Computed values

We ran DFT-r2SCAN on CuCrSe$_2$ (R3m, no. 160) and found that its shear elastic modulus is 37 GPa and its Young's modulus is 96 GPa.
We ran DFT-r2SCAN on TiNb2C3 (P-3m1) and found that its shear elastic modulus is 211 GPa and its Young's modulus is 511 GPa.
We ran DFT-r2SCAN on Heusler ScCu$_2$Ga and found that its shear elastic modulus is 46 GPa and its Young's modulus is 122 GPa.
When Rb$_2$TcCl$_6$ (Fm$\bar{3}$m, no. 225) is calculated with r2SCAN+rVV10, the shear elastic modulus is 11 GPa and the Young's modulus is 27 GPa.
When ZrCl (R$\bar{3}$m, no. 166) is calculated with r2SCAN+D4, the shear elastic modulus is 15 GPa and the Young's modulus is 40 GPa.
When ZnIn$_2$SeS$_3$ (P2/m, no. 10) is calculated with DFT-r2SCAN, the shear elastic modulus is 17 GPa and the Young's modulus is 45 GPa.
When NbZn2Al (P4/mmm) is calculated with DFT-r2SCAN, the shear elastic modulus is 93 GPa and the Young's modulus is 227 GPa.
We ran DFT-r2SCAN on PrZn$_2$Ge$_2$ (I4/mmm, no. 139) and found that its shear elastic modulus is 18 GPa and its Young's modulus is 51 GPa.
When Ti$_2$Mn (Fd$\bar{3}$m, no. 227) is calculated with DFT-r2SCAN, the shear elastic modulus is 41 GPa and the Young's modulus is 108 GPa.
When Sr$_3$Cr$_2$O$_7$ (I4/mmm, no. 139) is calculated with r2SCAN+U, the shear elastic modulus is 89 GPa and the Young's modulus is 223 GPa.
When sodalite-type Sr$_4$Al$_6$O$_{12}$Te is calculated with DFT-r2SCAN, the shear elastic modulus is 39 GPa and the Young's modulus is 101 GPa.
We ran DFT-r2SCAN on Nd$_5$AsSe$_4$ (Immm, no. 71) and found that its shear elastic modulus is 38 GPa and its Young's modulus is 97 GPa.
When Ca$_2$AlCrO$_5$ (Ima2, no. 46) is calculated with r2SCAN+U, the shear elastic modulus is 83 GPa and the Young's modulus is 210 GPa.
When Na$_2$BaSiS$_4$ (I$\bar{4}$2m, no. 121) is calculated with DFT-r2SCAN, the shear elastic modulus is 15 GPa and the Young's modulus is 40 GPa.
When Zr$_3$InN (Pm$\bar{3}$m, no. 221) is calculated with DFT-PBEsol, the shear elastic modulus is 10 GPa and the Young's modulus is 29 GPa.
When BaHg (Pm-3m) is calculated with DFT-r2SCAN, the shear elastic modulus is 15 GPa and the Young's modulus is 38 GPa.
We ran r2SCAN+rVV10 on luzonite-type InGa$_3$As$_4$ and found that its shear elastic modulus is 41 GPa and its Young's modulus is 103 GPa.
We ran DFT-r2SCAN on ZrTa2C (Cmmm) and found that its shear elastic modulus is 57 GPa and its Young's modulus is 156 GPa.
When LaWO$_4$Cl (Pnma, no. 62) is calculated with DFT-r2SCAN, the shear elastic modulus is 25 GPa and the Young's modulus is 68 GPa.
When Tl$_2$BiSbTe$_4$ (P2/m, no. 10) is calculated with r2SCAN+rVV10, the shear elastic modulus is 21 GPa and the Young's modulus is 53 GPa.
We ran DFT-r2SCAN on Sc$_3$AsTe$_3$ (I4$_1$32, no. 214) and found that its shear elastic modulus is 35 GPa and its Young's modulus is 86 GPa.
When CaAcHg$_2$ (Fm$\bar{3}$m, no. 225) is calculated with r2SCAN+rVV10, the shear elastic modulus is 20 GPa and the Young's modulus is 53 GPa.
When Y$_4$Zn$_3$In (R$\bar{3}$m, no. 166) is calculated with DFT-r2SCAN, the shear elastic modulus is 37 GPa and the Young's modulus is 94 GPa.
We ran DFT-r2SCAN on Co2Al9 (P21/c) and found that its shear elastic modulus is 83 GPa and its Young's modulus is 201 GPa.
We ran r2SCAN+rVV10 on V$_2$Mo$_2$O$_{11}$ (R$\bar{3}$m, no. 166) and found that its shear elastic modulus is 32 GPa and its Young's modulus is 82 GPa.
When double perovskite Sr$_2$InTaO$_6$ is calculated with DFT-r2SCAN, the shear elastic modulus is 80 GPa and the Young's modulus is 206 GPa.
When Fe$_8$Co$_2$Ga (C2/m, no. 12) is calculated with DFT-r2SCAN, the shear elastic modulus is 83 GPa and the Young's modulus is 216 GPa.
We ran DFT-r2SCAN on YOs2SiC (Cmcm) and found that its shear elastic modulus is 93 GPa and its Young's modulus is 245 GPa.
We ran r2SCAN+rVV10 on TlTeF$_5$ (Pnma, no. 62) and found that its shear elastic modulus is 10 GPa and its Young's modulus is 27 GPa.
When V$_3$Te (Pm$\bar{3}$n, no. 223) is calculated with DFT-r2SCAN, the shear elastic modulus is 107 GPa and the Young's modulus is 270 GPa.
We ran DFT-r2SCAN on Pd$_2$Ag$_2$Zn (I4/mmm, no. 139) and found that its shear elastic modulus is 44 GPa and its Young's modulus is 120 GPa.
We ran DFT-r2SCAN on Th2Zn17-type Sm$_2$Fe$_{15}$Al$_2$ and found that its shear elastic modulus is 63 GPa and its Young's modulus is 161 GPa.